Q: What does DFT-r2SCAN give for C15 Rh2Sr?
A: The Sr root mean square displacement (1D RMSD) at 298 K is 0.089 Å and the Rh root mean square displacement (1D RMSD) at 298 K is 0.085 Å.

Task: estimate the r2SCAN+rVV10 result for Rb4Sb2Zn (R-3m).
Answer: Rb root mean square displacement (1D RMSD) at 298 K 0.204 Å, Zn root mean square displacement (1D RMSD) at 298 K 0.166 Å and Sb root mean square displacement (1D RMSD) at 298 K 0.179 Å